Calculated properties

AMSET without the carriers' screening of phonons (r2SCAN's bands fitted to HSE06's, with spin-orbit coupling) gives Zn2Si2SbAs3 [#5] a mobility with 10¹⁹ holes per cm³ at 600 K by AMSET of 98 cm²/(V s).
AMSET without the carriers' screening of phonons (r2SCAN's bands fitted to HSE06's, with spin-orbit coupling) predicts that RhSbSe [P213] has a mobility with 10¹⁹ holes per cm³ at 600 K by AMSET of 113 cm²/(V s).